{"formula": "PbZr₂O₂", "sg": "I4/mmm, #139", "case": "H in an interstitial position (Hᵢ)", "xc": "r2SCAN", "Eb of one added H atom [eV]": 0.20, "effective volume of one added hydrogen atom [Å^3]": 2.9, "H-induced change in net cell magnetic moment (one atom added) [Bohr magnetons]": 0.00}
{"formula": "Sr9Sn3O2", "sg": "P-3m1", "case": "interstitial Al", "xc": "the study of a defect (r²SCAN, against HSE06's band edges)", "ΔHf of the defect at EF = E_VBM + Eg/2 in its most favorable growth limit [eV]": 2.80, "energy to form the interstitial from its elemental reservoir at a mid-gap Fermi level [eV]": 2.27}
{"formula": "CaB₄O₆F₂", "sg": "P1̄, #2", "xc": "r2SCAN", "bulk modulus K [GPa]": 51}
{"formula": "ZrMoN", "sg": "P4/nmm, #129", "xc": "r2SCAN", "calculated density [g/cm³]": 8.27, "energy relative to competing phases [meV/atom]": 27, "cohesion energy [eV atom⁻¹]": 6.65, "total density of states (TDOS) at EF [per eV per atom]": 0.39}
{"formula": "BiIn₄Te₃", "sg": "I4/mmm, #139", "xc": "r²SCAN+rVV10", "surface energy for the energetically favored orientation and termination [J/m2]": 0.39, "Φ (lowest-energy face, lowest-energy termination) [eV]": 4.22}
{"formula": "Co₄InGe₆", "sg": "I4̄2m, #121", "xc": "r2SCAN", "shear modulus [GPa]": 69, "Young's modulus E [GPa]": 178}
{"formula": "(010)-oriented ZnAlON surface", "sg": "Pmc2₁, #26", "xc": "r2SCAN", "E_vac − E_VBM [eV]": 5.72}
{"formula": "Hf3ZrN4", "sg": "P63/mmc", "xc": "SCAN", "calculated density [g/cm³]": 12.19, "total density of states (TDOS) at EF [per eV per atom]": 0.21}
{"formula": "SrV₂O₅", "sg": "Pmmn, #59", "xc": "r²SCAN+rVV10", "heat of formation [eV atom⁻¹]": -2.95}
{"formula": "(0001)-oriented WNiP₂ surface", "sg": "P6₃/mmc, #194", "case": "without spin polarization", "xc": "r2SCAN", "surface energy per unit area [J/m2]": 1.86}
{"formula": "KCaPt6B2", "sg": "P6/mmm", "xc": "r²SCAN+rVV10", "shear modulus [GPa]": 51, "Young's modulus E [GPa]": 138}
{"formula": "CeHf₃O₈", "sg": "P1̄, #2", "xc": "r2SCAN", "ε_STH − ε_VBM [eV]": 1.61, "self-trapped hole (STH) binding energy [eV]": 0.45, "depth of the small hole polaron state localised on oxygen [eV]": 1.61}
{"formula": "HfTa₃C₂", "sg": "P3̄m1, #164", "xc": "LDA", "net spin moment [μ_B/atom]": 0.00}
{"formula": "(100)-oriented Cu₉Al₂₇As₁₇NSe₁₈ surface", "sg": "Pmm2, #25", "xc": "r2SCAN", "surface energy per unit area [J/m2]": 0.75}
{"formula": "Mg₂PdCd₂", "sg": "I4/mmm, #139", "xc": "r2SCAN", "calculated density [g/cm³]": 6.54, "energy relative to competing phases [meV/atom]": 116, "cohesion energy [eV atom⁻¹]": 2.17, "total density of states (TDOS) at EF [per eV per atom]": 0.34}
{"formula": "(100)-oriented Cd₂TiO₄ surface", "sg": "Fd3̄m, #227", "xc": "r2SCAN", "E_vac − E_VBM [eV]": 6.88}
{"formula": "InSbSe", "sg": "Pm, #6", "xc": "r²SCAN+rVV10", "net spin moment [μ_B/atom]": 0.00}
{"formula": "HfZr2Bi3", "sg": "Cmcm", "xc": "r2SCAN", "bulk modulus K [GPa]": 91}
{"formula": "Ti₁₅CrSi₁₆", "sg": "Cm, #8", "xc": "r2SCAN", "heat of formation [eV atom⁻¹]": -0.74}
{"formula": "Ba₄Ge₂Te₅Se₃", "sg": "P1, #1", "xc": "r²SCAN+rVV10", "net spin moment [μ_B/atom]": 0.00}
{"formula": "beta-CdP₂", "sg": "P4₃2₁2, #96", "case": "F in an interstitial position (Fᵢ)", "xc": "the study of a defect in HSE06 (with r²SCAN's lattice and size correction)", "depth of the defect donor level from the conduction band edge (HSE06 hybrid functional) [eV]": 1.38, "EA − E_VBM of the defect (HSE06) [eV]": 0.76, "HSE06 depth of the defect's deepest level from the nearer band edge [eV]": 0.76}
{"formula": "moganite (SiO₂)", "case": "Cu at the Si position (Cu_Si)", "xc": "the study of a defect (r²SCAN, against HSE06's band edges)", "ΔHf of the defect at EF = E_VBM + Eg/2 in its most favorable growth limit [eV]": 3.14}
{"formula": "Ir₃Si₂", "sg": "P3̄m1, #164", "xc": "r2SCAN", "net spin moment [μ_B/atom]": 0.00}
{"formula": "ZnAlSbTe", "sg": "R3m, #160", "case": "Cl at the Te position (Cl_Te)", "xc": "the study of a defect in HSE06 (with r²SCAN+rVV10's lattice and size correction)", "depth of the defect donor level from the conduction band edge (HSE06 hybrid functional) [eV]": 0.52, "EA − E_VBM of the defect (HSE06) [eV]": 1.53, "HSE06 depth of the defect's deepest level from the nearer band edge [eV]": 0.52}